| Formula | Symmetry | System | Functional | Remark | Result |
|---|---|---|---|---|---|
| gaseous GaMe(OSiMe3) | - | name: methyl(trimethylsiloxo)gallium | ωB97X-D3(BJ) | - | zero-point vibrational energy 4.108 eV |
| a-Hf0.5Zr0.5O2/a-SiO2 stack | - | O atom (bonded to 3 Zr at 2.04 to 2.12 Å; 1.6 Å into the amorphous Hf0.5Zr0.5O2 from the interface) in a stack | HSE06 ΔSCF | atoms' shifts narrowly missed their lab check; one small model of the interface | ΔEB(O 1s) referenced to the average line position inside the a-Hf0.5Zr0.5O2 layer 0.49 eV |
| CoSn-type PbRh | - | geometry optimized at the r²SCAN level | hybrid DFT (HSE06) | - | vF (Fermi-surface average) 10.3 ×10⁵ m/s |
| the reactant complex of the gas-phase reaction CoCp(CO) + SiH3NHSiH3 → CoH(N(SiH3)2)Cp(CO) | - | triplet; second reactant: a molecular model of an imide bridge; surface modeled: silicon nitride | PBE0-D3(BJ)//ωB97X-D3(BJ) | not checked against measurements | enthalpy at 298 K with respect to the infinitely separated reactants -41.5 kJ mol⁻¹ |
| R-stacked bilayer H-MoTe2 along the AbA BcB → AbA CaC sliding path | - | in-plane lattice strained +1% along both axes, site letters run upward, cations lowercase and anions uppercase | r²SCAN+rVV10 | not checked against measurements | shear domain wall energy γDW from the Frenkel-Kontorova model 0.822 eV/nm; tensile domain wall energy (Frenkel-Kontorova model) 1.330 eV/nm; width of a tensile stacking boundary according to the Frenkel-Kontorova model 5.65 nm |
| gas-phase reaction TiCl3(Me-amd) → TiCl3 + Me-amd | - | Me-amd: N,N'-dimethylacetamidinato | a collision-limit estimate on ωB97M(2)//PBE0-D3(BJ) | not checked against measurements | maximum possible log10 k∞ at 200 °C, k∞ in s⁻¹ -20.4; maximum possible log10 k∞ at 300 °C, k∞ in s⁻¹ -13.5; maximum possible log10 k∞ at 400 °C, k∞ in s⁻¹ -8.7 |
| tetragonal Tl2Hg2Ba | P42/mnm | geometry optimized at the r²SCAN level | DFT (r2SCAN) | - | ρ₀λ product along a (constant mean free path approximation) 39.5 ×10⁻¹⁶ Ω m²; product of bulk resistivity and electron mean free path for current along c, with constant mean free path 22.3 ×10⁻¹⁶ Ω m²; ρλ product (constant mean free path, from the direction-averaged conductivity) 31.4 ×10⁻¹⁶ Ω m² |
| wurtzite Al0.83Sc0.17N doped with 12.5% Lu on the cation sites | - | zero stress, one Al34Sc8Lu6N48 special quasirandom structure (SQS) | DFT (r2SCAN) | the same calculation in r2SCAN+rVV10 missed its lab check | thickness-mode electromechanical coupling coefficient kt² 16.2 % |
| amorphous InGaZnO4 with a low mass density of 4.75 g cm⁻³ | - | In atom (bonded to 5 O; 3.63 Å from the defect) at interstitial H (charge -1; as a hydroxyl; nearest metals Zn at 2.5 Å, Zn at 2.5 Å, Zn at 3.2 Å, Ga at 3.6 Å and In at 3.6 Å) | DFT (r2SCAN) | such values missed their lab check, which had only other elements; a learned potential made the glass; metals trap two of the electrons, and in HSE06 such forms are almost never as stable as charge +1 | ¹¹⁵In quadrupole coupling C_Q (eQV_zz/h) 366 MHz; EFG asymmetry parameter η 0.13 |
| pair of neutral O and Tl atoms in vacuum | - | lowest electronic state found, head-on collision, vs. center-of-mass energy | scalar-relativistic CCSD(T) | not checked against measurements | closest-approach distance at 1000 eV 0.503 Å; closest-approach distance at 3000 eV 0.3384 Å |
| zincblende SiGe | - | B_Ge–V_Si complex, ordered alloy, charge state +1 | DFT (r2SCAN) | such values missed their lab check; one k-point can split like atoms by about 0.3 eV | Ge 2p BE(defective) − BE(pristine), initial state only, 2-atom mean for the lower-valued of 2 kinds of site at 3.2 Å from the defect centre 0.64 eV; initial-state Ge 2p core-level binding energy shift relative to the pristine crystal for an atom 3.2 Å from the defect center (higher value of 2 inequivalent site types at that distance) 0.89 eV; initial-state Ge 2p core-level shift (CLS) in binding energy vs. pristine bulk, mean over 3 atoms 4.7 Å from the defect centre 0.17 eV |
| surface reaction CH3CHCH2_ads → CH3CHCH_ads + H_ads on RhAl(110), Al/Rh termination | - | - | rev-vdW-DF2 | not checked against measurements | ΔrE for separately adsorbed species 0.16 eV |
| hexagonal VN (vanadium(III) nitride) | P-6m2 | Cu diffusion via vacancies, substitutional on the N site, paired with V_N | HSE06 on r²SCAN geometries | not checked against measurements; an upper bound; a hybrid on so coarse a k-mesh is unreliable in a metal; activation energies built on it missed their lab check | barrier to migration parallel to the (001) plane 2.76 eV |
| CoSi2 (cobalt disilicide) | - | close-packed A-step edge (square microfacet) on the (111) face, fluorite structure, unreconstructed, terrace ending in a whole Si-Co-Si layer, one layer high, from the vicinal (113) surface with terraces 5.4 Å wide, third lowest-energy edge termination in PBEsol at midway chemical potentials, whose least coordinated atom is Co with 4 neighbours, with 1 fewer Si atom per period than the crystal and its terraces would have, mean over the Si atoms with 9 neighbours within 2.76 Å | DFT (PBEsol) | - | outward displacement from the bulk position normal to the vicinal surface -0.03 Å; average relative bond-length change Δd/d_bulk -1.1 % |
| the second intermediate in the aqueous cleavage of the Si-N bond of Si(NH2)F2-NH2 (a cluster model of silicon nitride) by HF | - | 3 further explicit waters, etchant at 1 mol/L, associative path; at this point: adduct | ωB97M-V/SMD//B3LYP-D4 | - | WBI of the Si–N bond to the leaving group 0.76; net atomic charge of the silicon centre from intrinsic atomic orbitals 1.92 e; leaving-nitrogen IAO charge -1.02 e; WBI of the newly formed Si–O bond 0.72 |
| bare Cu(111) | - | reaction pyridine → C5H4N* + H* (by C-H scission), 0.88 nm² cell | RPBE//r²SCAN+rVV10 | r2SCAN+rVV10 missed its lab check on barriers | ΔE‡ (from the adsorbed state) 1.44 eV; ETS relative to the separated reactants 1.45 eV |